DFT results

Q: What does LDA give for rutile TiO2 with 2 Ga_Ti and 1 V_O per 16-f.u. cell (most stable ordering identified (Cm), optimized at zero stress, undistorted rutile axes labeled so that a ≤ b) (remark: the same calculation in r2SCAN+rVV10 missed its lab check; functionals disagree on how polar it is; the cell is polar, so this may be a frozen ferroelectric's response; undoped rutile TiO2 comes out much too soft)?
A: The soft-mode frequency along a is 70 cm-1, the soft-mode frequency along b is 70 cm-1, the soft-mode frequency along c is 61 cm-1, the soft-mode share of the ionic permittivity along a is 0.35, the soft-mode share of the ionic permittivity along b is 0.35 and the soft-mode share of the ionic permittivity along c is 0.58.

Q: What does transition-state theory on r2SCAN+rVV10 give for the reaction Si2H6 → SiH3* + SiH3* on pristine Si0.5Ge0.5(100) with tilted dimers in a p(2×2) arrangement (cell footprint 1.22 nm², gas pressure set to 10 Pa) (remark: this method missed its lab check on sticking probabilities; a lower path may exist; one random arrangement of the alloy; with estimated vibrations)?
A: The log10 of the net rate per site in s⁻¹, ignoring competing reactions (150 °C) is -1.4, the log10 of the net rate per site in s⁻¹, ignoring competing reactions (250 °C) is -1.2, the log10 of the net rate per site in s⁻¹, ignoring competing reactions (350 °C) is -1.1 and the log10 of the net rate per site in s⁻¹, ignoring competing reactions (450 °C) is -0.9.

Task: estimate the r2SCAN-D4//ωB97X-D3(BJ) result for the electron-induced loss of a singly charged hydrogen cation from gas-phase BHF2 leaving neutral BF2 and 2 free electrons (remark: not checked against measurements).
Answer: thermochemical threshold energy at 0 K 18.00 eV

Task: estimate the r2SCAN ΔSCF on r2SCAN+rVV10 geometries result for a C atom (bonded to 2 H, C and Ru; one of 2 alike) of intact adsorbed tricarbonyl(2,3-dimethylbutadiene)ruthenium on O(2×2)/Ru(0001) surface with hcp-site O at 1/4 ML coverage (surface concentration Γ = 0.99 nm⁻²) (remark: its lab check passed, but had no case like this; at best metastable, as a reacted form is lower).
Answer: core-level C 1s binding energy (from the Fermi level, calibrated to one measured line) 283.67 eV

Task: estimate the transition-state theory on ωB97M-V//r2SCAN+rVV10 result for the reaction [C2H5O]* + Ru(EtCp)2 → EtCp* + [C2H5O]Ru(EtCp) (Ru(EtCp)2 = bis(ethylcyclopentadienyl)ruthenium) at a full inhibitor layer of ethanol (bound by EtOH + OH* → C2H5O* + H2O; 4.7 per nm²) on amorphous Ta2O5 film surface with an areal OH density of 4.7/nm² (cell footprint 1.27 nm², gas pressure set to 10 Pa) (remark: not checked against measurements; from a constrained structure, not a true saddle; one patch of a glass that a learned potential made; the products lie above the transition state; the slab has a lower form; with estimated vibrations).
Answer: Arrhenius activation energy of the reaction from the adsorbed state (250 °C) 2.70 eV, log10 of the rate constant of the reaction from the adsorbed state in s⁻¹ (250 °C) -14.0 and log10 of the reaction probability per collision (250 °C) -26.5

Q: What does r2SCAN+rVV10 give for SiCl4 on hydroxylated m-ZrO2(-111) (2.3 terminal OH, 2.3 bridging OH, 2.3 H2O per nm²) (non-dissociative adsorption, θ = 0.75 nm⁻²) (remark: at best metastable, as a reacted form is lower in r2SCAN+rVV10; a bond of the surface opens)?
A: The shortest bond from adsorbate Cl to surface Zr is 2.65 Å, the shortest bond from adsorbate Si to surface O is 1.77 Å, the shortest hydrogen bond (O-H···Cl, from the surface's H to the acceptor) is 2.03 Å and the largest change in Si-Cl bond length on adsorption is 0.291 Å.

Q: What does PBE0-D3(BJ)//ωB97X-D3(BJ) give for the gas-phase dissociative ionization e⁻ + BH2(NHMe) → BH2 + NHMe⁺ (rearranged) + 2 e⁻ (remark: not checked against measurements)?
A: The thermochemical threshold energy at 0 K is 11.84 eV.

Task: estimate the TASK on r2SCAN geometries result for SnO2 (P42/mnm) with W on 6.25% of the Sn sites (1.7×10²¹ cm⁻³) (periodic array of neutral dopants, at the undoped r2SCAN lattice, no spin-orbit coupling) (remark: not checked against measurements; dopant states pin the Fermi level, so the carrier count is an estimate).
Answer: Fermi level above the conduction band edge 0.633 eV

Task: estimate the HSE06 result for interstitial C in In3AlAs4 (space group P-43m) (an ordered alloy) (remark: a lower state may be missing; this method missed its lab check).
Answer: lowest stable charge 0.00 e

Task: estimate the ωB97M-V//ωB97X-D3(BJ) result for gaseous Ru(NMe2) (name: (dimethylamido)ruthenium) (remark: spin-contaminated).
Answer: Ru 5s share of the extra electron's orbital in the relaxed anion 83 %, Ru 4d share of the extra electron's orbital in the relaxed anion 7 %, share of the extra electron's orbital in the relaxed anion that lies outside the free atoms' occupied shells 9 % and root-mean-square radius of the extra electron's orbital in the relaxed anion 2.6 Å

Q: What does PBEsol give for interstitial B in Ni (space group Fm-3m) (in the lowest form on its migration path) (remark: the same calculation in RPBE missed its lab check)?
A: The relaxation volume is 8.1 Å³.

Q: What does ωB97M-V without VV10//ωB97X-D3(BJ) give for gaseous SiCpH3 (name: (cyclopentadienyl)silane) (remark: not checked against measurements)?
A: The mean static electronic polarizability is 12.6 Å³.

Task: estimate the B2GP-PLYP-D3(BJ)//ωB97X-D3(BJ) result for gaseous ReMe4⁺ (triplet, cation of: tetramethylrhenium) (remark: the singlet is spin-contaminated, so the true gap is probably about twice this).
Answer: electronic energy of the singlet relative to the triplet 0.42 eV

Q: What does r2SCAN ΔSCF on HSE06 geometries give for the mean line of the regular Si atoms inside the amorphous SiO2 in a stack of SiO2 on 3C-SiC(001) (remark: one small model of the interface; includes this model's interface dipole)?
A: The core-level Si 2p binding energy (from the valence band maximum of 3C-SiC, calibrated to one measured line) is 102.07 eV.

Q: What does LAK on r2SCAN geometries give for an In atom (neighbours O at 2.07, 2.07, 2.12, 2.20 and 2.26 Å; nearest metal Zn at 2.78 Å; 2.59 Å from the defect) at an O vacancy (charge +1; the missing O was bonded to 2 In, 1 Ga and 1 Zn; nearest metals Ga at 2.1 Å, In at 2.1 Å, Zn at 2.6 Å, In at 2.6 Å and Zn at 3.5 Å) in low-density a-InGaZnO4 (ρ = 4.75 g/cm³) (remark: not checked against measurements; a learned potential made the glass; the isotropic part lacks core polarization; this form is never the stable one in HSE06)?
A: The isotropic ¹¹⁵In hyperfine coupling is 78.0 MHz, the principal ¹¹⁵In hyperfine value (smallest in size) is 76.0 MHz, the principal ¹¹⁵In hyperfine value (middle in size) is 77.0 MHz and the principal ¹¹⁵In hyperfine value (largest in size) is 80.0 MHz.

Task: estimate the ωB97M-V//ωB97X-D3(BJ) result for gaseous Al(NEt2)3 (name: tris(diethylamido)aluminium).
Answer: vertical ionization energy 7.61 eV

Task: estimate the LC-ωPBE-D3(BJ)/SMD//B3LYP-D4 with no outer waters result for the aqueous conversion of [Ta(SO4)2(OH)(H2O)3] (dodecahedral, singlet, ligand bound by 4 sulfuryl O) to [Ta(SO4)2(OH)(H2O)4] (pentagonal bipyramidal, singlet, ligand bound by 2 sulfuryl O) (balanced by liquid water; ligand, in any protonation state: sulfate) (remark: not checked against measurements).
Answer: standard Gibbs energy change at 25 °C 8.8 kJ/mol

Task: estimate the HSE06-D3(BJ)//r2SCAN+rVV10 result for the reaction YCl* + F* + SiCl4(g) → YCl2* + SiFCl3(g) at a top Y atom (originally bonded to 8 F) on (010) facet of YF3 (lateral cell area of 1.66 nm²) (remark: not checked against measurements).
Answer: reaction energy of the ligand's uptake -0.43 eV

Task: estimate the ωB97M-V/SMD//B3LYP-D4 with 12 explicit outer waters plus a DLPNO-CCSD(T) correction found without them result for the acid dissociation [Ge(C2H4NO2)(OH)3(H2O)] ⇌ [Ge(C2H4NO2)(OH)4]⁻ + H⁺ in water (ligand, in any protonation state: glycinate) (remark: the same calculation in ωB97M-V/SMD missed its lab check; the method's mean absolute error on like measurements is 1.9 log units).
Answer: pKa at 25 °C 5.2

Q: What does scalar-relativistic r2SCAN give for an isolated system of one neutral chromium atom and one neutral iron atom (lowest-lying state found, measured from the free-atom dissociation limit) (remark: not checked against measurements)?
A: The interaction energy (1.8 Å apart) is -0.040 eV and the interaction energy (2 Å apart) is -0.662 eV.

Q: What does rev-vdW-DF2 give for NbCp adsorbed on Si-terminated NbSi2(10-12)?
A: The net Bader charge on the adsorbate is 0.70 e, the work function change on adsorption (one adsorbate per 1.53 nm²) is -0.60 eV and the highest harmonic wavenumber of the adsorbate is 3158 cm-1.

Q: What does LAK on r2SCAN geometries give for an O atom (bonded to 1 In and 3 Zn; 3.60 Å from the defect) at interstitial H (charge +1; as a hydroxyl; nearest metals Zn at 2.4 Å, In at 2.8 Å, Zn at 2.8 Å, Zn at 2.8 Å and In at 2.9 Å) in amorphous In-Zn oxide (In:Zn = 1:5) (remark: such values missed their lab check; a learned potential made the glass; includes a lasting rearrangement of the glass)?
A: The quadrupole coupling C_Q of ¹⁷O is -1.92 MHz.

Q: What does rev-vdW-DF2//r2SCAN+rVV10 give for the reaction Ga* + 3 F* + Hdmae(g) → Ga vacancy + GaF2(dmae)(g) + HF(g) (dmae = 2-dimethylaminoethoxide) at a top Ga atom (originally bonded to 3 F and 2 O) on fluorinated β-Ga2O3(010) with 11.6×10¹⁴ F/cm² (lateral cell area of 1.37 nm²) (remark: r2SCAN+rVV10 missed its lab check on which materials etch; the surface is metastable, as it has a lower form)?
A: The overall reaction energy per atom removed is 3.03 eV.

Q: What does RPBE on r2SCAN+rVV10 geometries give for one vanadium atom on an unsupported 1T-SnS2 monolayer with two sulfur vacancies, one on each side, at the closest possible distance (remark: not checked against measurements; may not be converged; assumes that the spin changes freely; a lower state that displaces an atom of the sheet isn't counted)?
A: The barrier to pass through the sheet from its deepest site is 1.51 eV.